## O vacancy with 2 neighboring O replaced by 2 N, near the a-Al₂O₃/a-InGaZnO₄ interface, 2.0 Å into the a-Al₂O₃ from interface 1
hybrid DFT (HSE06) results
remark: one site in one model
total spin magnetic moment (q = +4): 2 μB
largest atomic Hirshfeld spin population, on N, charge state +4: 1.22 μB

## O vacancy with 2 added F atoms near the amorphous HfO₂/amorphous InGaZnO₄ interface, 0.0 Å into the a-HfO₂ from interface 1
hybrid DFT (HSE06) results
remark: one site in one model
total spin magnetic moment (q = +2): 0.00 μB

## free-standing pristine monolayer InSe, in a periodic sheet of 64 atoms
r2SCAN+rVV10 results
total spin moment Ms: 0.00 μB
radius of the widest straight channel through the sheet (to the nuclei): 2.31 Å

## interstitial H near the interface of amorphous Al2O3 on amorphous InGaZn4O7, 2.2 Å into the amorphous InGaZn4O7 from interface 1, bonded to 1 O at charge +1, bonded to 2 Ga at charge -1
hybrid DFT (HSE06) results
remark: one site in one model
total spin magnetic moment (q = +1): 0.00 μB
nearest-neighbour distance of the H atom (H–O), q = +1: 0.982 Å
intrinsic atomic orbital (IAO) partial charge of H in charge state +1: 0.38 e

## V_O + F near the interface of a-Al₂O₃ on bixbyite In₂O₃(001), 1.2 Å into the a-Al₂O₃ from interface 1
hybrid DFT (HSE06) results
remark: one site in one model
total spin magnetic moment (q = +1): 0.00 μB
nearest-neighbour distance of the F atom (F–Al), q = +1: 1.732 Å
intrinsic atomic orbital (IAO) partial charge of F in charge state +1: -0.54 e

## V_Si near the interface of SiO₂ on the polar faces of 4H-SiC, 1.3 Å beneath the SiO₂-covered (000-1) C face of 4H-SiC, interface 2, site coordinated to 4 C
hybrid DFT (HSE06) results
remark: one site in one model; the defect moves or rebonds away from this site
total spin magnetic moment (q = +1): 1 μB
shortest C-C distance across the vacancy in charge state +1: 1.55 Å
largest atomic Hirshfeld spin population, on C, charge state +1: 0.47 μB

## Ge dangling bond (backed by three Ge) with added H near the interface of nitrided GeO2 on Ge(001), 0.9 Å from interface 1 on the Ge side
hybrid DFT (HSE06) results
remark: one site in one model
total spin magnetic moment (q = 0): 0.00 μB

## adatom of Se on the Se face on free-standing monolayer MoSSe (Janus 2H)
hybrid DFT (HSE06) results
remark: such sites, shapes and spins missed their lab check
net magnetic moment from spin at q = 0: 0.0 μB
net magnetic moment from spin at q = -1: 1 μB

## V_N–F complex near the Si(001)/Si₃N₄ interface, 0.1 Å from interface 1 on the Si side
hybrid DFT (HSE06) results
remark: one site in one model
total spin magnetic moment (q = 0): 0.00 μB
nearest-neighbour distance of the F atom (F–Si), q = 0: 1.629 Å
intrinsic atomic orbital (IAO) partial charge of F in charge state 0: -0.53 e

## O vacancy with 2 added H atoms near the amorphous HfO₂/amorphous InGaZn₄O₇ interface, 0.6 Å into the a-InGaZn₄O₇ from interface 1
hybrid DFT (HSE06) results
remark: one site in one model
total spin magnetic moment (q = +2): 0.00 μB

## interstitial H near the interface of Si3N4 on the polar faces of GaN, 0.0 Å into the amorphous Si3N4 from interface 2, the N face, (000-1), of GaN against Si3N4, bonded to 1 N at charge +1, bonded to 1 N at charge -1
hybrid DFT (HSE06) results
remark: one site in one model; the defect moves or rebonds away from this site
total spin magnetic moment (q = +1): 0.00 μB
nearest-neighbour distance of the H atom (H–N), q = +1: 1.021 Å
intrinsic atomic orbital (IAO) partial charge of H in charge state +1: 0.29 e

## near-interface oxygen vacancy in a-SiO₂/a-InGaZnO₄, structural model 2, distance to interface 1 = 3.2 Å, in a-InGaZnO₄, nearest neighbors 2 × Ga, 1 × Zn
hybrid DFT (HSE06) results
remark: one site in one model
total spin magnetic moment (q = 0): 0.00 μB
shortest Ga-Zn distance across the vacancy in charge state 0: 2.50 Å

## missing O atom near the interface of a SiO₂ film on Si(110), at a depth of 2.6 Å in amorphous SiO₂ from interface 2, 2-fold coordinated by Si
hybrid DFT (HSE06) results
remark: one site in one model
total spin magnetic moment (q = +1): 1 μB
shortest Si-Si distance across the vacancy in charge state +1: 3.90 Å
largest atomic Hirshfeld spin population, on Si, charge state +1: 0.66 μB

## an O vacancy near the interface of monoclinic HfO2(001) on amorphous SiO2, 6.2 Å into the amorphous SiO2 from interface 2, at a site bonded to 2 Si
hybrid DFT (HSE06) results
remark: one site in one model
total spin magnetic moment (q = +2): 0.00 μB
shortest Si-Si distance across the vacancy in charge state +2: 4.41 Å

## V_O with added H near the a-HfO₂/a-InGa₃Zn₂O₈ interface, 1.0 Å into the a-HfO₂ from interface 1
hybrid DFT (HSE06) results
remark: one site in one model
total spin magnetic moment (q = +1): 0.00 μB
nearest-neighbour distance of the H atom (H–Hf), q = +1: 1.981 Å
intrinsic atomic orbital (IAO) partial charge of H in charge state +1: -0.34 e

## one Si atom on defective freestanding ML h-BN (single V_N), the relaxed defect's two sides differ, and one is called the upper, where it lands from below
HSE06-D3(BJ) on r2SCAN+rVV10 geometries results
total spin moment Ms: 1 μB
calculated Γ–Γ electronic gap with 71 membrane atoms per supercell: 2.27 eV

## an adatom of In on free-standing monolayer 1T-PtSe2
hybrid DFT (HSE06) results
remark: the spin is unsure; such sites, shapes and spins missed their lab check
net magnetic moment from spin at q = -1: 2 μB

## interstitial vanadium inside the layer in free-standing monolayer 2H-MoS2
hybrid DFT (HSE06) results
remark: the same atoms are lower as another defect; such sites, shapes and spins missed their lab check
net magnetic moment from spin at q = -1: 0.0 μB
nearest-neighbour V–Mo distance in charge state -1: 2.05 Å
Bader partial charge on the V atom, cell charge -1: 1.19 e

## Si dangling bond (backed by three N) with added Cl near the interface of SiO2 on Si3N4, 6.8 Å into the a-Si₃N₄ from interface 1
hybrid DFT (HSE06) results
remark: one site in one model
total spin magnetic moment (q = +1): 1 μB
nearest-neighbour distance of the Cl atom (Cl–Si), q = +1: 2.108 Å
intrinsic atomic orbital (IAO) partial charge of Cl in charge state +1: -0.18 e
largest atomic Hirshfeld spin population, on N, charge state +1: 0.58 μB

## O vacancy near the interface of HfO₂/SiO₂ on the (001) surface of Si, bottom Si(001)/a-SiO₂ interface #4, 2.2 Å into the a-SiO₂, site bonded to 2 Si
hybrid DFT (HSE06) results
remark: one site in one model
total spin magnetic moment (q = +1): 1 μB
shortest Si-Si distance across the vacancy in charge state +1: 3.13 Å
largest atomic Hirshfeld spin population, on Si, charge state +1: 0.63 μB

## Hf_Te in free-standing monolayer 2H-MoTe₂
hybrid DFT (HSE06) results
remark: such sites, shapes and spins missed their lab check
net magnetic moment from spin at q = -1: 1 μB
nearest-neighbour Hf–Mo distance in charge state -1: 2.70 Å
Bader partial charge on the Hf atom, cell charge -1: 1.38 e

## N substituting for the Ge atom at a dangling-bond site (three Ge back bonds) near the Al₂O₃/Ge(001) interface, bottom interface Ge(001)/Al₂O₃, no. 2, 0.5 Å on the Ge side
hybrid DFT (HSE06) results
remark: one site in one model
total spin magnetic moment (q = -2): 0.00 μB
nearest-neighbour distance of the N atom (N–Ge), q = -2: 1.9 Å
intrinsic atomic orbital (IAO) partial charge of N in charge state -2: -0.85 e

## Ga DB backed by three N atoms near the interface of SiO₂ with the polar faces of Al₀.₂₅Ga₀.₇₅N, interface 1: metal-face Al₀.₂₅Ga₀.₇₅N(0001)/SiO₂, 0.6 Å into Al₀.₂₅Ga₀.₇₅N
hybrid DFT (HSE06) results
remark: one site in one model
total spin magnetic moment (q = 0): 1 μB
nearest-neighbour distance of the Ga atom (Ga–N), q = 0: 1.987 Å
intrinsic atomic orbital (IAO) partial charge of Ga in charge state 0: 0.61 e
largest atomic Hirshfeld spin population, on Ga, charge state 0: 0.52 μB

## single oxygen vacancy near the interface between (100)-oriented orthorhombic Hf₀.₅Zr₀.₅O₂ and the amorphous SiO₂ beneath it, 1.8 Å into orthorhombic Hf₀.₅Zr₀.₅O₂ from interface 1, site bonded to 2 Hf + 1 Zr
hybrid DFT (HSE06) results
remark: one site in one model
total spin magnetic moment (q = +1): 1 μB
shortest Hf-Hf distance across the vacancy in charge state +1: 3.50 Å
largest atomic Hirshfeld spin population, on Zr, charge state +1: 0.31 μB

## SH_Se defect in free-standing single-layer 2H-WSe₂
hybrid DFT (HSE06) results
remark: the spin is unsure; such sites, shapes and spins missed their lab check
net magnetic moment from spin at q = -1: 0.0 μB

## interstitial-type H defect near the boundary of non-crystalline Al₂O₃ on non-crystalline In₃GaZn₂O₈, depth of 5.8 Å in amorphous Al₂O₃ from interface 1, 1 O neighbor(s) in charge state +1, 2 Al neighbor(s) in charge state -1
hybrid DFT (HSE06) results
remark: one site in one model; its depth differs with its charge
total spin magnetic moment (q = -1): 0.00 μB
nearest-neighbour distance of the H atom (H–Al), q = -1: 1.649 Å
intrinsic atomic orbital (IAO) partial charge of H in charge state -1: -0.31 e

## one F atom on free-standing monolayer 1H-MoS2 with O in place of one S of the upper face, where it lands from below
HSE06-D3(BJ) on r2SCAN+rVV10 geometries results
total spin moment Ms: 1 μB
calculated Γ–Γ electronic gap with 81 membrane atoms per supercell: 1.45 eV

## regular Si atom (as a self-trapping site) near the interface of Si4O5N2 on Si(001), distance to interface 1 = 0.6 Å, in a-Si₄O₅N₂, nearest neighbors 1 × N, 3 × O
hybrid DFT (HSE06) results
remark: one site in one model
total spin magnetic moment (q = 0): 0.00 μB

## Si dangling bond back-bonded to two Si and one O near the interface of the Al₂O₃/SiO₂/Si(001) stack, depth 0.6 Å in the Si, upper (001) face against SiO₂, interface 1
hybrid DFT (HSE06) results
remark: one site in one model
total spin magnetic moment (q = -1): 0.00 μB
nearest-neighbour distance of the Si atom (Si–O), q = -1: 1.704 Å
intrinsic atomic orbital (IAO) partial charge of Si in charge state -1: 0.20 e

## a Si dangling bond (backed by one Ge, one O and one Si) with added Br near the interface of HfO2/SiO2 on Si0.75Ge0.25(001) strained to Si, 0.6 Å into the Si0.75Ge0.25 from interface 1, the upper (001) face of Si0.75Ge0.25 against SiO2
hybrid DFT (HSE06) results
remark: one site in one model
total spin magnetic moment (q = 0): 0.00 μB
nearest-neighbour distance of the Br atom (Br–Si), q = 0: 2.245 Å
intrinsic atomic orbital (IAO) partial charge of Br in charge state 0: -0.20 e

## through-layer S divacancy on neighbouring sites of the two faces of free-standing single-layer 1T-PtS₂
hybrid DFT (HSE06) results
remark: such sites, shapes and spins missed their lab check
net magnetic moment from spin at q = +2: 0.0 μB
net magnetic moment from spin at q = +1: 1 μB
net magnetic moment from spin at q = -1: 1 μB

## a Ga dangling bond (backed by three N) near the interface of HfO2 on GaN(0001), 0.7 Å into the GaN from interface 1, the Ga face, (0001), of GaN against HfO2
hybrid DFT (HSE06) results
remark: one site in one model
total spin magnetic moment (q = 0): 1 μB
nearest-neighbour distance of the Ga atom (Ga–N), q = 0: 1.989 Å
intrinsic atomic orbital (IAO) partial charge of Ga in charge state 0: 0.58 e
largest atomic Hirshfeld spin population, on Ga, charge state 0: 0.53 μB